DFT results

Q: What does r²SCAN give for HfCoNiSn in F-43m, cubic?
A: The electrons per atom (filled shells, Sn 5s) is 1.3, the band centre from the Fermi level (filled shells, Sn 5s) is -9.22 eV, the electrons per atom (filled shells, Sn 5p) is 3.1 and the band centre from the Fermi level (filled shells, Sn 5p) is -4.41 eV.

Q: What does r²SCAN give for HfTiFe2Rh2Al2 in P-4m2?
A: The electrons per atom (filled shells, Rh 4d) is 8.3, the band centre from the valence band top (filled shells, Rh 4d) is -3.55 eV, the electrons per atom (filled shells, Al 3p) is 2.4 and the band centre from the valence band top (filled shells, Al 3p) is -3.45 eV.

Q: What does r²SCAN give for Zr2RhGa2 in P4/mbm?
A: The electrons per atom (filled shells, Zr 4d) is 3.0, the band centre from the Fermi level (filled shells, Zr 4d) is -2.04 eV, the electrons per atom (filled shells, Rh 4d) is 8.3, the band centre from the Fermi level (filled shells, Rh 4d) is -2.44 eV, the electrons per atom (filled shells, Ga 4s) is 1.1 and the band centre from the Fermi level (filled shells, Ga 4s) is -6.95 eV.

Task: estimate the r²SCAN result for LaIr2Ge4 in Pnma, orthorhombic.
Answer: electrons per atom (filled shells, La 5d) 2.4, band centre from the Fermi level (filled shells, La 5d) -3.63 eV, electrons per atom (filled shells, La 4f) 0.2, band centre from the Fermi level (filled shells, La 4f) -2.16 eV, electrons per atom (filled shells, Ir 5d) 8.0 and band centre from the Fermi level (filled shells, Ir 5d) -3.19 eV

Q: What does r²SCAN+U give for BaYFeO4 in Pnma?
A: The electrons per atom (filled shells, Ba 5p) is 5.9, the band centre from the valence band top (filled shells, Ba 5p) is -11.05 eV, the electrons per atom (filled shells, Y 4d) is 1.3, the band centre from the valence band top (filled shells, Y 4d) is -2.74 eV, the electrons per atom (filled shells, Fe 3d) is 5.7 and the band centre from the valence band top (filled shells, Fe 3d) is -5.44 eV.

Task: estimate the r²SCAN+rVV10 result for Hg3TeS2F6 in P-3m1, trigonal.
Answer: electrons per atom (filled shells, S 3p) 4.7, band centre from the valence band top (filled shells, S 3p) -3.44 eV, electrons per atom (filled shells, F 2p) 5.7 and band centre from the valence band top (filled shells, F 2p) -4.06 eV

Q: What does r²SCAN give for L21 Cu2TiIn?
A: The electrons per atom (filled shells, In 5p) is 3.0 and the band centre from the Fermi level (filled shells, In 5p) is -3.61 eV.

Task: estimate the r²SCAN result for La6Al2O in Fm-3m, cubic.
Answer: electrons per atom (filled shells, La 5d) 2.1, band centre from the Fermi level (filled shells, La 5d) -1.36 eV, electrons per atom (filled shells, La 4f) 0.1, band centre from the Fermi level (filled shells, La 4f) -1.21 eV, electrons per atom (filled shells, Al 3p) 2.1 and band centre from the Fermi level (filled shells, Al 3p) -1.33 eV

Q: What does r²SCAN give for Sc2Ni2Ge in Immm, orthorhombic?
A: The electrons per atom (filled shells, Sc 3d) is 1.9, the band centre from the Fermi level (filled shells, Sc 3d) is -2.21 eV, the electrons per atom (filled shells, Ni 3d) is 8.9, the band centre from the Fermi level (filled shells, Ni 3d) is -2.28 eV, the electrons per atom (filled shells, Ge 4s) is 1.4 and the band centre from the Fermi level (filled shells, Ge 4s) is -9.52 eV.

Task: estimate the r²SCAN+U result for Ni4Pd2O9 in P-3c1, trigonal.
Answer: electrons per atom (filled shells, Ni 3d) 8.1, band centre from the Fermi level (filled shells, Ni 3d) -3.38 eV, electrons per atom (filled shells, Pd 4d) 7.9, band centre from the Fermi level (filled shells, Pd 4d) -4.28 eV, electrons per atom (filled shells, O 2p) 5.0 and band centre from the Fermi level (filled shells, O 2p) -3.90 eV

Q: What does r²SCAN give for Nb4WGe3 in I4/mcm?
A: The electrons per atom (filled shells, Ge 4p) is 2.9 and the band centre from the Fermi level (filled shells, Ge 4p) is -3.98 eV.

Task: estimate the r²SCAN result for CaAs2P in P-1, triclinic.
Answer: electrons per atom (filled shells, As 4s) 1.7, band centre from the Fermi level (filled shells, As 4s) -11.03 eV, electrons per atom (filled shells, As 4p) 3.8, band centre from the Fermi level (filled shells, As 4p) -3.29 eV, electrons per atom (filled shells, P 3p) 3.4 and band centre from the Fermi level (filled shells, P 3p) -4.76 eV

Q: What does r²SCAN give for SrAg2Zn2 in I4/mmm, tetragonal?
A: The electrons per atom (filled shells, Ag 4d) is 9.9, the band centre from the Fermi level (filled shells, Ag 4d) is -5.05 eV, the electrons per atom (filled shells, Zn 3d) is 10 and the band centre from the Fermi level (filled shells, Zn 3d) is -7.47 eV.

Q: What does r²SCAN+U give for RaVF6 in C2/m?
A: The electrons per atom (filled shells, V 3d) is 2.7, the band centre from the valence band top (filled shells, V 3d) is -4.19 eV, the electrons per atom (filled shells, F 2p) is 5.6 and the band centre from the valence band top (filled shells, F 2p) is -4.06 eV.

Q: What does r²SCAN give for CeCo2Ge2 in I4/mmm, tetragonal?
A: The electrons per atom (filled shells, Ge 4s) is 1.4, the band centre from the Fermi level (filled shells, Ge 4s) is -9.08 eV, the electrons per atom (filled shells, Ge 4p) is 3.0 and the band centre from the Fermi level (filled shells, Ge 4p) is -3.19 eV.

Q: What does r²SCAN give for PbTiV2O8 in Cc, monoclinic?
A: The electrons per atom (filled shells, V 3d) is 2.9, the band centre from the valence band top (filled shells, V 3d) is -3.22 eV, the electrons per atom (filled shells, O 2p) is 4.8 and the band centre from the valence band top (filled shells, O 2p) is -2.30 eV.

Task: estimate the r²SCAN+rVV10 result for Ca6Sn2NS in Fm-3m, cubic.
Answer: electrons per atom (filled shells, S 3p) 5.4 and band centre from the Fermi level (filled shells, S 3p) -3.82 eV

Q: What does r²SCAN give for LaNbRuGe2 in I-4m2?
A: The electrons per atom (filled shells, La 5d) is 2.1, the band centre from the Fermi level (filled shells, La 5d) is -2.87 eV, the electrons per atom (filled shells, La 4f) is 0.2, the band centre from the Fermi level (filled shells, La 4f) is -1.94 eV, the electrons per atom (filled shells, Nb 4d) is 4.2 and the band centre from the Fermi level (filled shells, Nb 4d) is -2.57 eV.

Task: estimate the r²SCAN result for Sc2Cr3Si4 in P21/c.
Answer: electrons per atom (filled shells, Sc 3d) 2.1, band centre from the Fermi level (filled shells, Sc 3d) -2.49 eV, electrons per atom (filled shells, Cr 3d) 5.4, band centre from the Fermi level (filled shells, Cr 3d) -2.03 eV, electrons per atom (filled shells, Si 3p) 2.9 and band centre from the Fermi level (filled shells, Si 3p) -3.70 eV

Task: estimate the r²SCAN result for Ag2Mo3O9(SeO3) in P2_1/c, monoclinic.
Answer: electrons per atom (filled shells, O 2p) 4.7 and band centre from the valence band top (filled shells, O 2p) -3.76 eV

Task: estimate the r²SCAN result for Y2Rh4Cu2B in I4/mmm, tetragonal.
Answer: electrons per atom (filled shells, Y 4d) 2.1, band centre from the Fermi level (filled shells, Y 4d) -2.70 eV, electrons per atom (filled shells, Rh 4d) 8.4, band centre from the Fermi level (filled shells, Rh 4d) -2.32 eV, electrons per atom (filled shells, Cu 3d) 9.7 and band centre from the Fermi level (filled shells, Cu 3d) -2.98 eV

Task: estimate the r²SCAN result for GdScO3 in R-3.
Answer: electrons per atom (filled shells, Gd 5d) 1.2, band centre from the valence band top (filled shells, Gd 5d) -2.14 eV, electrons per atom (filled shells, Gd 4f) 7.1, band centre from the valence band top (filled shells, Gd 4f) -1.94 eV, electrons per atom (filled shells, Sc 3d) 1.2 and band centre from the valence band top (filled shells, Sc 3d) -2.05 eV

Q: What does r²SCAN+rVV10 give for FeZrTe2 in Pmna, orthorhombic?
A: The electrons per atom (filled shells, Fe 3d) is 6.7, the band centre from the Fermi level (filled shells, Fe 3d) is -3.00 eV, the electrons per atom (filled shells, Zr 4d) is 3.2, the band centre from the Fermi level (filled shells, Zr 4d) is -2.68 eV, the electrons per atom (filled shells, Te 5s) is 1.8 and the band centre from the Fermi level (filled shells, Te 5s) is -11.94 eV.

Task: estimate the r²SCAN result for Y4PdGa3 in Pmm2, orthorhombic.
Answer: electrons per atom (filled shells, Y 4d) 1.9, band centre from the Fermi level (filled shells, Y 4d) -1.67 eV, electrons per atom (filled shells, Pd 4d) 9.2, band centre from the Fermi level (filled shells, Pd 4d) -3.38 eV, electrons per atom (filled shells, Ga 4s) 1.1 and band centre from the Fermi level (filled shells, Ga 4s) -6.23 eV